crystal, symmetry, theory, Y 4d partial density of states at the Fermi level per eV per Y atom, Pt 5d partial density of states at the Fermi level per eV per Pt atom, Ga 4s partial density of states at the Fermi level per eV per Ga atom, Ga 4p partial density of states at the Fermi level per eV per Ga atom
monoclinic Y2Pt6Ga, C2/m, r2SCAN, 0.39, 0.32, 0.066, 0.28